Simulation summary

Formula, Symmetry, Functional, Result
ErNiZnSi2, I-4m2, DFT-r2SCAN, crystal density 7.51 g/cc; energy above the lowest-energy combination of other phases 29 meV per atom; density of states at the Fermi level 0.21 per eV per atom
LaSmTa2O8, P21, DFT-r2SCAN, crystal density 8.12 g/cc; energy above the lowest-energy combination of other phases 13 meV per atom
CoMn2N3, Imm2, DFT-r2SCAN, crystal density 5.49 g/cc; energy above the lowest-energy combination of other phases 76 meV per atom; cohesive energy per atom 4.58 eV atom⁻¹; density of states at the Fermi level 0.48 per eV per atom
Heusler Ni2ZrGa, Fm-3m, DFT-r2SCAN, crystal density 8.30 g/cc; energy above the lowest-energy combination of other phases 66 meV per atom; cohesive energy per atom 5.00 eV atom⁻¹; density of states at the Fermi level 0.80 per eV per atom